Calculations on aqueous [Hf(C2H4NO2)2(OH)4]²⁻ (pentagonal bipyramidal, singlet, ligand bound by 2 amine N and 1 carboxyl O; ligand, in any protonation state: glycinate) with B3LYP-D4/C-PCM with no outer waters yield a harmonic wavenumber of the highest-frequency mode of 3847 1/cm. Calculations on SiH2I adsorbed on Ni-terminated δ-Ni2Si(100) (axes b < a < c) precovered with 2.9 CH2CHCH2 per nm² (1.05 nm² cell) with r²SCAN+rVV10//rev-vdW-DF2 (remark: the same calculation in rev-vdW-DF2 missed its lab check on clean surfaces) yield a ΔE_f (vs. SiH4(g), HI(g), H2(g)) of -2.01 eV. Calculations on the surface reaction NH3_ads → NH2_ads + H_ads on Ru(0001) with 3.9 × 10¹⁴ cm⁻² of preadsorbed C2H5 (1.02 nm² cell) with r²SCAN+rVV10//rev-vdW-DF2 (remark: the same calculation in rev-vdW-DF2 missed its lab check on clean surfaces' barriers) yield an activation barrier relative to the adsorbed reactant of 1.37 eV, a reverse E_a relative to isolated adsorbed products of 1.69 eV, a transition-state energy referenced to the vapour-phase reactant of 0.55 eV and a change in apparent activation energy relative to the clean surface, both measured from the gas phase of 0.61 eV. Calculations on the reaction Si-O + HBr → Si-Br + H-O of one molecule with one Si-O bond in H-free a-SiO_xC_y with 9 at.% C (cell composition Si42C10O64) (lowest found in a search over such bonds) with r²SCAN on r²SCAN+rVV10 geometries (remark: barely checked against measurements; the glass is a bond-switching model; probably about 0.2 eV too low, to judge by coupled cluster on molecules) yield a transition state energy E_TS (referenced to the free gas and pristine glass) of 0.26 eV. Calculations on the reaction Ge-Se + NH3 → Ge-NH2 + H-Se of one molecule with one Ge-Se bond in amorphous-phase GeSe (at one 2.4 Å bond picked as typical, with the attacked Ge bonded to 2 Se and 2 Ge, and the leaving Se to 2 Ge at an angle of 94° to the bond) with r²SCAN+rVV10 (remark: a learned potential made the glass; other bonds change too) yield a ΔZPE of the pre-reaction complex (vs. free molecule + bare glass) of 0.09 eV and a change in zero-point energy on reaction (from the free molecule and the empty glass) of -0.01 eV. With DD-PBE0 on HSE06 geometries, we obtain for F on O's site next to Sc on Hf's site in HfO2 [Pca21] (charge +1, spin 1/2, on the O site with 3 Hf at a mean 2.10 Å, about C1 symmetry, nucleus: O with 4 Hf at 2.14 to 2.24 Å, 2.69 Å from the atom with the most spin) (remark: a lower, rearranged state exists; the electron may be partly the host's own) an isotropic ¹⁷O HFCC of -2.92 MHz, an electron–nuclear dipolar coupling constant T for ¹⁷O (A∥ = A_iso + 2T) of -4.63 MHz, a ¹⁷O nuclear quadrupole coupling e²Qq/h of -1.78 MHz and a net spin within the atom's Voronoi cell of 0.024 electrons. Calculations on an N atom (bonded to 2 C and Si; one of 2 alike) of intact adsorbed SiH(NMe2)3 on dried non-crystalline SiO2 with strained, surface-exposed Si and free OH at an areal density of 1.4 nm⁻² (coverage 0.69 per nm²) with r²SCAN ΔSCF on r²SCAN+rVV10 geometries (remark: not checked against measurements; one small patch, and a learned potential made the glass; the surface is metastable, as it has a lower form; at best metastable, as a reacted form is lower) yield a N 1s BE shift relative to N coordinated to 2 C and one Si in tris(dimethylamino)silane (TDMAS) vapor of 0.99 eV, a N 1s XPS binding energy shift due to initial-state effects, relative to N attached to 2 C and Si in 3DMAS vapor of 1.72 eV and a final-state contribution to the N 1s core-level shift vs. N bonded to 2 C and Si in gas-phase SiH(NMe2)3 of -0.73 eV. Calculations on a free-standing (101) film of 8 cation layers cut from polar orthorhombic (Pca21) Hf0.5Zr0.5O2 (polar axis c, Hf and Zr in alternate planes, with 1 × (O replaced by 2 Cl) on each face per 37 Å² cell) with one-shot HSE06 on r²SCAN+rVV10 orbitals and geometries (remark: not checked against measurements; the bare film is only metastable; it may have no barrier to the lower form; only metastable) yield a Δ(E_vac − E_VBM) relative to the bare film (bulk VBM, mean of the two faces) of 1.97 eV. Calculations on a vacancy of Al in θ-Al2O3 [C2/m] (on the Al site with 4 O neighbours at a mean 1.77 Å, net spin 2 μB at charge -1 and 1 μB at charge -2, in a metastable form at charge -1) with DD-r²SCAN yield a mass-weighted displacement ΔQ between charge states -1 and -2 of 1.62 amu^½ Å and a maximum ionic displacement between the -1 and -2 charge states of 0.14 Å. Calculations on an O atom (bonded to 2 In and 2 Zn; 3.40 Å from the defect) at interstitial H (charge -1; as a hydroxyl; nearest metals Zn at 2.4 Å, In at 2.8 Å, In at 2.9 Å, In at 3.0 Å and In at 3.1 Å) in non-crystalline In-Zn oxide of metal composition In:Zn = 2:1 with r²SCAN (remark: not checked against measurements; a learned potential made the glass; metals trap two of the electrons, and in HSE06 such forms are almost never as stable as charge +1; without the cell's charged background, about 0.2 eV higher per unit of positive charge; with the core hole its sign may differ) yield an initial-state contribution to the O 1s binding energy shift from the average over O atoms in the defect-free film of 0.26 eV and an initial-state oxygen 1s core-electron binding energy minus that of the same atom without the defect of 0.14 eV. Calculations on a P monomer on W(211) with PBEsol yield a nearest W neighbor distance in the transition-state geometry of the most favorable hop of 2.43 Å, a Δz from the clean surface's topmost atom, at the saddle point of the hop with the lowest activation energy of 1.18 Å, a q_Bader at the saddle point of the easiest hop of -0.73 e and a magnitude of the adatom's Hirshfeld spin moment at the transition state of the lowest-barrier hop of 0.00 Bohr magnetons. Calculations on an ordered monolayer of the thiol C4H10S (R-SH → RS* + H*, R = butyl, H* on a surface anion) on bare (10-10) surface of GaN (3.04 molecules per nm², 1 per cell) with r²SCAN+rVV10 on rev-vdW-DF2 geometries (remark: this kind of calculation missed its lab check; such changes were mostly too negative) yield a WF shift vs. uncoated substrate (flat-band vacuum-level step) of -0.21 eV. With r²SCAN, we obtain for a Zn atom (bonded to 4 O; 3.65 Å from the defect) (the lower in shift of 2 such) at interstitial H (charge +1; as a hydroxyl; nearest metals Ga at 2.4 Å, Zn at 2.4 Å, Ga at 3.0 Å, Zn at 3.1 Å and Zn at 3.5 Å) in non-crystalline Ga-Zn oxide of metal composition Ga:Zn = 1:1 (remark: not checked against measurements; a learned potential made the glass; without the cell's charged background, about 0.2 eV higher per unit of positive charge; with the core hole its sign may differ) an initial-state contribution to the Zn 1s binding energy shift from the average over Zn atoms in the defect-free film of -0.41 eV and an initial-state zinc 1s core-electron binding energy minus that of the same atom without the defect of 0.05 eV. Calculations on a Zn atom (bonded to 4 O; 3.69 Å from the defect) at interstitial H (charge -1; as a hydroxyl; nearest metals Ga at 2.3 Å, In at 2.5 Å, Ga at 2.5 Å, In at 2.6 Å and In at 2.9 Å) in amorphous 3:2:1 indium-gallium-zinc oxide with LAK on r²SCAN geometries (remark: such values missed their lab check; a learned potential made the glass; metals trap two of the electrons, and in HSE06 such forms are almost never as stable as charge +1; includes a lasting rearrangement of the glass) yield a ⁶⁷Zn C_Q of -8.6 MHz. Calculations on Au on Si's site next to interstitial vanadium (V, which isn't a vacancy) in diamond cubic Si [Fd-3m] (net spin 2 μB at charge 0 and 3 μB at charge -1) with HISS (remark: from an extrapolated curve; such barriers missed their lab check, and real ones can be far lower) yield a hole capture barrier E_b (classical, CCD, initial charge state q = -1) of 1.34 eV. Calculations on a Rh monomer on Pt(100) with r²SCAN+rVV10 (remark: this method missed its lab check on barriers; functionals disagree on its spin) yield a hopping barrier along the easiest diffusion direction of 1.154 eV and an exchange diffusion barrier with a surface atom of 0.487 eV. With PBEsol on HSE06 geometries, we obtain for Mn_La in A-lanthanum oxide (charge 0, spin 2, about C1 symmetry, nucleus: La with 7 O at 2.36 to 2.75 Å, 4.03 Å from the atom with the most spin, mean of 2 alike) (remark: hardly checked against measurements for such a metal; the isotropic part lacks core polarization) a ¹³⁹La isotropic hyperfine coupling constant of 3.99 MHz and an anisotropic HF constant b of ¹³⁹La (defined by A∥ = a + 2b) of 0.64 MHz. With r²SCAN + harmonic transition-state theory, we obtain for Cl migration by the interstitial mechanism in TiB2 [P6/mmm] (in the fastest direction, within the (001) plane, under 1 bar of Cl2, as if the solution stayed dilute and no compound formed) (remark: not checked against measurements; one hop wasn't confirmed by a DFT saddle, so a barrier may be higher) a log10 permeability in atoms/(m·s) at 100 °C of -161.5, a log10 permeability in atoms/(m·s) at 400 °C of -81.8 and a log10 permeability in atoms/(m·s) at 800 °C of -44.8. With ωB97M-V//ωB97X-D3(BJ), we obtain for the gas-phase dissociation CoCl2(thf)⁺ → CoCl(thf)⁺ + Cl (thf: tetrahydrofuran) (remark: not checked against measurements) a fragmentation energy at 0 K of 1.78 eV. With LAK on r²SCAN geometries, we obtain for diamond (Fd-3m) with 0.781% of the C atoms replaced by Sn (1.4×10²¹ cm⁻³) (periodic array of neutral dopants, at the undoped r2SCAN lattice, no spin-orbit coupling) (remark: not checked against measurements) a conduction band velocity renormalization v/v_undoped at the nominal Fermi level for one electron per dopant (corrected for Brillouin-zone folding) of 0.99, an unfolded conduction-band spectral weight at the Fermi level expected for one electron per dopant of 84 %, a projection of the conduction band onto Sn atoms at the Fermi energy for one electron per dopant atom of 1.1 % and a site-projected conduction-band weight (replaced atom, before doping, at the level reached with one electron per dopant) of 0.8 %. With LAK ΔSCF on r²SCAN geometries, we obtain for an O atom (neighbours In at 2.09 Å (which has 4 O), In at 2.11 Å (6 O), In at 2.14 Å (5 O); 2.74 Å from the defect) at interstitial H (charge -1; as H on metal; nearest metals In at 1.7 Å, In at 2.0 Å, In at 3.1 Å, In at 3.5 Å and Ga at 3.7 Å) in amorphous 10:1:1 indium-gallium-zinc oxide (remark: not checked against measurements; a learned potential made the glass; usually not the lowest form at this charge; without the cell's charged background, about 0.2 eV higher per unit of positive charge) a XPS chemical shift ΔE_b of the O 1s level relative to its mean in the defect-free film of -0.36 eV. With BEEF-vdW on rev-vdW-DF2 geometries, we obtain for an ordered monolayer of the carboxylic acid C8H8O2 (R-COOH → RCOO* + ½ H2, R = benzyl) on bare Ir(111) (5.24 molecules per nm², 2 per cell) (remark: not checked against measurements) a work function Φ of the uncoated substrate of 5.72 eV. With r²SCAN, we obtain for an oxygen vacancy close to the Ge(001)–GeO2 interface in structural model 2 (1.5 Å into the Ge from interface 1, total charge 0, reaction: Ge-Ge + H2 → Ge-H + H-Ge) (remark: one path at one site in one model; the products have a lower arrangement; only H's modes are counted; not checked against measurements) a zero-point energy of the transition state minus that of the reactant state, with hydrogen of -0.012 eV, a ZPE correction to the forward barrier (D) of -0.009 eV, a zero-point energy correction to the reverse barrier for hydrogen of -0.078 eV, a ZPVE correction to the reverse reaction barrier with D of -0.055 eV, a ZPE correction to the reaction energy (H) of 0.065 eV and a zero-point energy correction to the reaction energy, with deuterium of 0.046 eV. Calculations on a surface O atom (bonded to H and Zn, and to Si of the adsorbate; donating an H bond to O; 0.5 Å above the adsorbate-free surface's top heavy atom) beside reacted SiH2I2 (split into SiH2 (on O) and 2 × I (on Zn)) on hydroxylated wurtzite ZnO(0001) (5.6 bridging OH/nm²) (coverage 0.92 per nm²) with r²SCAN ΔSCF on r²SCAN+rVV10 geometries (remark: its lab check passed, but had no case like this; the slab has an unscreened polarization field; the slab's own field lowers the top's lines by roughly 0.2 eV against the substrate's; other products may be lower) yield an O 1s binding energy (referenced to the vacuum level of the adsorbate-free surface, calibrated to one measured line) of 535.57 eV, an oxygen 1s core-electron binding energy shift (ΔCEBE) from the same level in the substrate of 2.29 eV and an initial-state contribution to the O 1s core-level shift relative to the substrate peak of 0.96 eV. With LAK on r²SCAN geometries, we obtain for an O atom (bonded to 4 In; 3.60 Å from the defect) at an O vacancy with one H 2.6 Å away (charge -1; as H on metal; the missing O was bonded to 2 In and 1 Zn; the metals nearest to the vacant site are In at 1.5 Å, In at 1.9 Å, Zn at 3.3 Å, Zn at 3.4 Å and Zn at 3.5 Å) in low-density amorphous structure of InGaZnO4 at 5.53 grams per cubic centimetre (remark: such values missed their lab check; a learned potential made the glass; the structure isn't a minimum in HSE06; metals trap two of the electrons, and in HSE06 such forms are almost never as stable as charge +1) a ¹⁷O C_Q of 2.15 MHz. Calculations on gaseous SbCl2(NEt2) (name: dichloro(diethylamido)antimony) with ωB97M-V//ωB97X-D3(BJ) yield a N(2p) character of the hole left by vertical ionisation of 69 %, a C(2p) character of the hole left by vertical ionisation of 11 %, a H(1s) character of the hole left by vertical ionisation of 8 %, a Cl(3p) character of the hole left by vertical ionisation of 6 % and a r_rms of the orbital vacated on vertical ionisation of 1.7 Å. Calculations on the recoil ejection of MoH from the surface of surface obtained by adding 21.5 H atoms per nm² to bare Mo(110) (kick along the outward normal to the group MoH as a whole with ligands that it shared with its neighbours, which has 10 Mo-Mo, 3 Mo-H and 1 H-Mo bonds to the surface and whose Mo lies 1.17 Å below the highest atom, 0.84 nm² cell at 0 K, one trajectory after a recoil of 10.29 eV) with r²SCAN molecular dynamics yield an increase in potential energy at t = 13.2 fs of 1.18 eV, an increase in potential energy at t = 23.99 fs of 2.18 eV, an increase in potential energy at t = 36.86 fs of 3.14 eV, an increase in potential energy at t = 52.11 fs of 4.34 eV, an increase in potential energy at t = 67.51 fs of 5.64 eV and an increase in potential energy at t = 87.31 fs of 7.36 eV. Calculations on a dangling bond of Si3≡Si• type near the Si(001)/HfSiO4 interface (0.5 Å into the Si from interface 2, the lower (001) face of Si against HfSiO4, total charge -1, reaction: Si-H + H in a bond of the channel → bare Si + H2) with HSE06 + transition-state theory with a kT/h prefactor (remark: one path at one site in one model; the bonds that change differ from those named; this method missed its lab check) yield a log₁₀ of the forward reaction rate (s⁻¹) including zero-point energy at 125 °C of -2.3, a log₁₀ of the forward reaction rate (s⁻¹) including zero-point energy at 400 °C of 4.2, a base-10 logarithm of the reverse rate constant (s⁻¹) including zero-point energy at 125 °C of 1.5 and a base-10 logarithm of the reverse rate constant (s⁻¹) including zero-point energy at 400 °C of 6.4. With HSE06, we obtain for an As dangling bond (backed by two Ga and one As) with added OH near the interface of Al2O3 on As-terminated GaAs(001) (1.2 Å into the GaAs from interface 2, the lower As-terminated (001) face of GaAs against Al2O3) (remark: one site in one model; shallow levels aren't counted; a lower structure may be missing; the passivant also bonds to other atoms; the passivant doesn't stay bonded at the defect; the defect moves or rebonds away from this site; its depth differs with its charge) an equilibrium charge state with E_F = E_VBM of GaAs of 0.00 e and an equilibrium charge state with E_F at the conduction band edge of GaAs of -2 e. With HSE06 at r²SCAN's lattice, we obtain for C on As's site next to Si on Ga's site in zinc-blende GaAs [F-43m] (charge 0, C3v symmetry, local vibrational mode: the 2nd highest of 4, 2-fold degenerate) a vibrational wavenumber in the harmonic approximation using a cell with 64 sites and a single k point of 537 1/cm. With HSE06, we obtain for B on Si's site next to N on O's site in HfSiO4 [I41/amd] (charge +3, spin 1/2, about C1 symmetry, nucleus: Si with 4 O at 1.62 to 1.64 Å, 3.06 Å from the atom with the most spin) (remark: the isotropic part lacks core polarization) an eigenvalue of A(²⁹Si) closest to zero of 0.50 MHz, a middle principal silicon-29 HFC value by magnitude of 0.55 MHz and a largest-magnitude principal component of A(²⁹Si) of -0.89 MHz. With r²SCAN+rVV10//rev-vdW-DF2, we obtain for the reaction Co(CO)3(NO)* → Co(CO)3* + NO* on Si-terminated CoSi2(111) whose surface already holds 3.6 CO per nm² (1.12 nm² cell) (remark: the same calculation in rev-vdW-DF2 missed its lab check on clean surfaces' barriers; the path may rise further; only an estimate, as no saddle converged) an activation barrier relative to the adsorbed reactant of 1.26 eV.